Task: estimate the r²SCAN result for GeBi3SbS7 in P3m1 (remark: doubtful: it includes the strain energy of another functional's geometry).
Answer: ΔH_f -0.32 eV/atom

Task: estimate the PBE+D3(BJ) result for the Ga-Sn compound GaSn11 in Cm (-0.8% biaxial strain in the (001) plane).
Answer: density of states within about 0.4 eV of the Fermi energy 0.461 states/eV per atom